Simulation summary

Compound & Space group & System & Functional & Remark & Result \\
\hline
Ca₂BiNbO₆ & Amm2, No. 38 & - & PBEsol & doubtful: it includes the strain energy of another functional's geometry & formation energy -2.47 eV/atom \\
Pt₂Mo₂SeTe₇ & Pm, No. 6 & - & PBEsol & - & density of states within about 0.4 eV of the Fermi level 0.451 states/eV per atom \\
Pb2SnTiO6 & Fm-3m & at 3 GPa & PBEsol & - & theoretical smallest direct gap 2.603 eV \\
ordered Si₀.₅Ge₀.₅ & R3̄m, No. 166 & ε_[112̄0] = +3%, uniaxial & PBE & - & energy relative to the unstrained cell 7.976 meV/atom; uniaxial stress, positive in tension 3.807 GPa \\
CdHgZn₃S₅ & R3m, No. 160 & (0001)-plane biaxial strain: -1.6% & Stillinger-Weber (force field) & - & volume 21.4 Å³/atom \\
WMoSSe₃ & Cm, No. 8 & - & PBE+D3(BJ) & - & hole mass (harmonic mean over directions) 0.855 m_e \\
CoRhS₂Br₂ & - & ultrathin sheet & PBE & - & density of states within about 0.2 eV of the Fermi level 0.224 states/eV per atom \\
WMoO5 & Amm2 & -1.5% biaxial strain in the (100) plane & PBE & - & volume 13.1 Å³/atom \\